Crystal	Space group	Case	Theory	Result	observed
SnGeSiO₆	P312	-3% biaxial strain in the (0001) plane	N12	mean clamped-ion dielectric constant 3.824; orientationally averaged refractive index in the long-wavelength limit 1.956; linear birefringence (e-ray index minus o-ray index) 0.006	-
Sr₂Nb₂O₇	C2/m	-	DFT-PBEsol	mean clamped-ion dielectric constant 3.467; orientationally averaged refractive index in the long-wavelength limit 1.862	Sr2Nb2O7 (Cmc21): refractive index 2.17 (at 589 nm, greatest principal value)
LiLa₂AuO₂Se₂	P-4m2	+2.4% biaxial strain in the (001) plane, other dimensions held	r2SCAN+D3(BJ)-ATM	mean clamped-ion dielectric constant 6.847; orientationally averaged refractive index in the long-wavelength limit 2.617	-
CuGaC₄N₄	P-43m	-	BLYP+U	mean clamped-ion dielectric constant 2.551; orientationally averaged refractive index in the long-wavelength limit 1.597; linear birefringence (e-ray index minus o-ray index) 0.000	-